Computed values

HSE06 on r²SCAN geometries run on a-InGaZnO4, O atom (bonded to 4 Zn; 2.74 Å from the defect) at an O vacancy holding one H (charge -1; as H on metal; the missing O was bonded to 3 In and 1 Zn; nearest metals In at 2.1 Å, In at 2.1 Å, In at 2.4 Å, Zn at 2.4 Å and Zn at 3.0 Å) (remark: such values missed their lab check; a learned potential made the glass; it may ionize in a larger cell; metals trap two of the electrons, and in HSE06 such forms are almost never as stable as charge +1) finished: ¹⁷O NMR quadrupolar coupling parameter C_Q = 3.70 MHz
LAK on r²SCAN geometries run on amorphous phase of In-Ga-Zn-O with 1:4:1 cation stoichiometry, O atom (bonded to 1 In, 1 Ga and 1 Zn; 3.48 Å from the defect) at an O vacancy holding one H (charge -1; as H on metal; the missing O was bonded to 3 Ga; nearest metals Ga at 1.6 Å, Ga at 1.7 Å, Ga at 2.1 Å, Ga at 3.4 Å and Ga at 3.5 Å) (remark: such values missed their lab check; a learned potential made the glass; metals trap two of the electrons, and in HSE06 such forms are almost never as stable as charge +1) finished: ¹⁷O NMR quadrupolar coupling parameter C_Q = 5.06 MHz
LAK on r²SCAN geometries run on amorphous InGaO_x (In/Ga = 1/2), O atom (bonded to 3 Ga; 3.54 Å from the defect) at an O vacancy (charge +2; the missing O was bonded to 3 Ga; nearest metals Ga at 1.9 Å, Ga at 2.1 Å, Ga at 2.4 Å, Ga at 3.1 Å and In at 3.3 Å) (remark: such values missed their lab check; a learned potential made the glass) finished: ¹⁷O NMR quadrupolar coupling parameter C_Q = 4.02 MHz
r²SCAN run on amorphous GaZnO_x (Ga/Zn = 1/1), O atom (bonded to 2 Ga and 2 Zn; to 1 Ga and 2 Zn without the defect; 3.19 Å from the defect) at an O vacancy with one H 2.5 Å away (charge -1; as H on metal; the missing O was bonded to 1 Ga and 2 Zn; the metals nearest to the vacant site are Ga at 1.6 Å, Zn at 1.7 Å, Zn at 2.2 Å, Ga at 2.9 Å and Ga at 3.3 Å) (remark: such values missed their lab check; a learned potential made the glass; metals trap two of the electrons) finished: ¹⁷O NMR quadrupolar coupling parameter C_Q = -3.03 MHz, η (EFG) = 0.72
HSE06 on r²SCAN geometries run on amorphous In-Ga-Zn oxide (In:Ga:Zn = 1:2:1), O atom (bonded to 1 In, 2 Ga and 1 Zn; 3.64 Å from the defect) at an O vacancy holding one H (charge +1; as H on metal; the missing O was bonded to 1 In and 2 Zn; nearest metals Zn at 1.9 Å, In at 1.9 Å, Zn at 1.9 Å, Ga at 3.5 Å and Ga at 3.7 Å) (remark: such values missed their lab check; a learned potential made the glass; includes a lasting rearrangement of the glass; the sign means little, as η is near 1) finished: ¹⁷O NMR quadrupolar coupling parameter C_Q = -2.74 MHz
LAK on r²SCAN geometries run on amorphous phase of In-Ga-Zn-O with 3:1:1 cation stoichiometry, O atom (bonded to 3 In and 1 Ga; 2.73 Å from the defect) (the higher in coupling of 2 such) at an O vacancy (charge +2; the missing O was bonded to 4 In; nearest metals In at 2.2 Å, In at 2.6 Å, In at 2.7 Å, In at 3.1 Å and In at 3.6 Å) (remark: such values missed their lab check; a learned potential made the glass) finished: ¹⁷O NMR quadrupolar coupling parameter C_Q = -2.52 MHz
HSE06 on r²SCAN geometries run on amorphous InZnO_x (In/Zn = 1/2), O atom (bonded to 4 Zn; 3.44 Å from the defect) at an O vacancy holding one H (charge -1; as H on metal; the missing O was bonded to 3 Zn; nearest metals Zn at 1.7 Å, Zn at 1.7 Å, Zn at 2.8 Å, Zn at 3.1 Å and In at 3.1 Å) (remark: such values missed their lab check; a learned potential made the glass; it may ionize in a larger cell; metals trap two of the electrons, and in HSE06 such forms are almost never as stable as charge +1; includes a lasting rearrangement of the glass) finished: ¹⁷O NMR quadrupolar coupling parameter C_Q = 2.08 MHz
LAK on r²SCAN geometries run on amorphous In-Ga-Zn oxide (In:Ga:Zn = 4:1:1), O atom (bonded to 3 In; 3.71 Å from the defect) at an O vacancy with one H 4.2 Å away (charge -1; as H on metal; the missing O was bonded to 1 In and 2 Ga; the metals nearest to the vacant site are Zn at 1.7 Å, In at 1.8 Å, In at 2.3 Å, In at 2.4 Å and Ga at 3.5 Å) (remark: such values missed their lab check; a learned potential made the glass; metals trap two of the electrons, and in HSE06 such forms are almost never as stable as charge +1) finished: ¹⁷O NMR quadrupolar coupling parameter C_Q = 4.99 MHz
HSE06 on r²SCAN geometries run on amorphous phase of In-Ga-Zn-O with 10:1:1 cation stoichiometry, O atom (bonded to 2 In and 1 Zn; to 3 In and 1 Zn without the defect; 1.77 Å from the defect) at interstitial H (charge +1; as a hydroxyl; nearest metals Ga at 2.4 Å, In at 2.6 Å, In at 2.8 Å, In at 2.9 Å and Zn at 3.2 Å) (remark: such values missed their lab check; a learned potential made the glass; includes a lasting rearrangement of the glass) finished: ¹⁷O NMR quadrupolar coupling parameter C_Q = 3.65 MHz
LAK on r²SCAN geometries run on amorphous In-Zn oxide (In:Zn = 2:1), O atom (bonded to 2 In and 2 Zn; 2.93 Å from the defect) at interstitial H (charge +1; as a hydroxyl; nearest metals Zn at 2.4 Å, Zn at 2.5 Å, Zn at 2.5 Å, In at 2.8 Å and Zn at 2.9 Å) (remark: such values missed their lab check; a learned potential made the glass; the sign means little, as η is near 1) finished: ¹⁷O NMR quadrupolar coupling parameter C_Q = 2.02 MHz
r²SCAN run on amorphous GaZnO_x (Ga/Zn = 2/1), O atom (bonded to 3 Ga; 2.63 Å from the defect) at an O vacancy holding one H (charge -1; as H on metal; the missing O was bonded to 2 Ga and 2 Zn; nearest metals Ga at 1.8 Å, Zn at 2.1 Å, Zn at 2.1 Å, Ga at 2.4 Å and Ga at 3.3 Å) (remark: such values missed their lab check; a learned potential made the glass; metals trap two of the electrons; includes a lasting rearrangement of the glass) finished: ¹⁷O NMR quadrupolar coupling parameter C_Q = 6.09 MHz, η (EFG) = 0.08
HSE06 on r²SCAN geometries run on a-In2O3, O atom (bonded to 4 In; 3.21 Å from the defect) at interstitial H (charge -1; as H on metal; nearest metals In at 1.9 Å, In at 2.0 Å, In at 2.9 Å, In at 3.3 Å and In at 3.4 Å) (remark: such values missed their lab check; a learned potential made the glass; the structure isn't a minimum in HSE06; usually not the lowest form at this charge) finished: ¹⁷O NMR quadrupolar coupling parameter C_Q = -2.58 MHz
r²SCAN run on amorphous In-Ga-Zn oxide (In:Ga:Zn = 2:3:1), O atom (neighbours Ga at 1.84 Å (which has 4 O), Ga at 1.86 Å (4 O), In at 2.14 Å (5 O); 2.4 Å from the defect) at interstitial H (charge -1; as H on metal; nearest metals Ga at 1.9 Å, In at 1.9 Å, Ga at 3.0 Å, Ga at 3.2 Å and Ga at 3.3 Å) (remark: such values missed their lab check; a learned potential made the glass; usually not the lowest form at this charge) finished: ¹⁷O NMR quadrupolar coupling parameter C_Q = 5.54 MHz, η (EFG) = 0.40
r²SCAN run on amorphous InGaO_x (In/Ga = 2/1), O atom (bonded to 1 In and 3 Ga; 3.78 Å from the defect) at interstitial H (charge -1; as H on metal; nearest metals In at 1.8 Å, In at 1.8 Å, Ga at 3.0 Å, Ga at 3.1 Å and In at 3.3 Å) (remark: such values missed their lab check; a learned potential made the glass; usually not the lowest form at this charge; the sign means little, as η is near 1) finished: ¹⁷O NMR quadrupolar coupling parameter C_Q = 1.99 MHz, η (EFG) = 0.97
r²SCAN run on amorphous phase of In-Ga-Zn-O with 3:2:1 cation stoichiometry, O atom (bonded to 1 In and 2 Ga; 2.58 Å from the defect) at interstitial H (charge -1; as a hydroxyl; nearest metals Zn at 2.4 Å, Ga at 2.4 Å, Ga at 2.5 Å, Ga at 2.7 Å and In at 2.9 Å) (remark: such values missed their lab check; a learned potential made the glass; metals trap two of the electrons, and in HSE06 such forms are almost never as stable as charge +1; includes a lasting rearrangement of the glass) finished: ¹⁷O NMR quadrupolar coupling parameter C_Q = 3.80 MHz, η (EFG) = 0.55
HSE06 on r²SCAN geometries run on amorphous GaZnO_x (Ga/Zn = 5/1), O atom (bonded to 2 Ga and 1 Zn; 1.61 Å from the defect) at interstitial H (charge -1; as a hydroxyl; nearest metals Ga at 2.4 Å, Ga at 2.5 Å, Ga at 2.5 Å, Ga at 2.6 Å and Zn at 2.6 Å) (remark: such values missed their lab check; a learned potential made the glass; metals trap two of the electrons; includes a lasting rearrangement of the glass) finished: ¹⁷O NMR quadrupolar coupling parameter C_Q = 4.27 MHz
r²SCAN run on amorphous phase of In-Ga-Zn-O with 1:3:6 cation stoichiometry, O atom (bonded to 1 Ga and 3 Zn; 2.42 Å from the defect) at interstitial H (charge +1; as a hydroxyl; nearest metals Zn at 2.3 Å, Zn at 2.4 Å, Ga at 2.5 Å, Zn at 2.6 Å and Ga at 2.7 Å) (remark: such values missed their lab check; a learned potential made the glass; the sign means little, as η is near 1) finished: ¹⁷O NMR quadrupolar coupling parameter C_Q = 2.73 MHz, η (EFG) = 0.91
HSE06 on r²SCAN geometries run on amorphous phase of In-Ga-Zn-O with 1:1:2 cation stoichiometry, O atom (bonded to 1 Ga and 3 Zn at 1.88 to 2.14 Å), defect-free, quenched sample 7 (remark: such values missed their lab check; a learned potential made the glass) finished: ¹⁷O NMR quadrupolar coupling parameter C_Q = -3.29 MHz
LAK on r²SCAN geometries run on amorphous phase of In-Ga-Zn-O with 5:1:3 cation stoichiometry, O atom (bonded to 1 In and 3 Zn; 2.06 Å from the defect) at interstitial H (charge +1; as a hydroxyl; nearest metals Zn at 2.4 Å, Zn at 2.5 Å, Zn at 2.5 Å, In at 2.6 Å and In at 2.7 Å) (remark: such values missed their lab check; a learned potential made the glass; the structure isn't a minimum in HSE06; includes a lasting rearrangement of the glass) finished: ¹⁷O NMR quadrupolar coupling parameter C_Q = 2.45 MHz
LAK on r²SCAN geometries run on a-Ga2O3, O atom (neighbours Ga at 1.83 Å (which has 4 O), Ga at 1.88 Å (4 O), Ga at 2.02 Å (4 O); H at 2.23 Å; 2.1 Å from the defect) at an O vacancy holding one H (charge +1; as H on metal; the missing O was bonded to 3 Ga; nearest metals Ga at 1.7 Å, Ga at 1.9 Å, Ga at 2.3 Å, Ga at 3.0 Å and Ga at 3.7 Å) (remark: such values missed their lab check; a learned potential made the glass) finished: ¹⁷O NMR quadrupolar coupling parameter C_Q = 4.78 MHz, η (EFG) = 0.38
HSE06 on r²SCAN geometries run on amorphous phase of In-Ga-Zn-O with 2:1:3 cation stoichiometry, O atom (bonded to 2 In and 2 Zn at 1.96 to 2.37 Å), defect-free, quenched sample 3 (remark: such values missed their lab check; a learned potential made the glass) finished: ¹⁷O NMR quadrupolar coupling parameter C_Q = 2.54 MHz
HSE06 on r²SCAN geometries run on amorphous phase of In-Ga-Zn-O with 2:1:1 cation stoichiometry, O atom (bonded to 3 In; 3.48 Å from the defect) at an O vacancy holding one H (charge -1; as H on metal; the missing O was bonded to 1 In, 1 Ga and 1 Zn; nearest metals Ga at 1.5 Å, In at 1.9 Å, Zn at 2.4 Å, Ga at 3.4 Å and Ga at 3.6 Å) (remark: such values missed their lab check; a learned potential made the glass; it may ionize in a larger cell; metals trap two of the electrons, and in HSE06 such forms are almost never as stable as charge +1) finished: ¹⁷O NMR quadrupolar coupling parameter C_Q = 3.90 MHz
LAK on r²SCAN geometries run on amorphous In-Ga oxide (In:Ga = 1:1), O atom (bonded to 2 In and 1 Ga; 3.67 Å from the defect) at interstitial H (charge -1; as a hydroxyl; nearest metals Ga at 2.4 Å, In at 2.7 Å, In at 2.8 Å, Ga at 3.0 Å and Ga at 3.1 Å) (remark: such values missed their lab check; a learned potential made the glass; it may ionize in a larger cell; metals trap two of the electrons, and in HSE06 such forms are almost never as stable as charge +1) finished: ¹⁷O NMR quadrupolar coupling parameter C_Q = 3.87 MHz
HSE06 on r²SCAN geometries run on amorphous phase of In-Ga-Zn-O with 5:1:6 cation stoichiometry, O atom (bonded to 4 In; 3.99 Å from the defect) at interstitial H (charge +1; as a hydroxyl; nearest metals Zn at 2.4 Å, Ga at 2.5 Å, In at 2.7 Å, In at 2.7 Å and In at 3.0 Å) (remark: such values missed their lab check; a learned potential made the glass; includes a lasting rearrangement of the glass) finished: ¹⁷O NMR quadrupolar coupling parameter C_Q = 1.91 MHz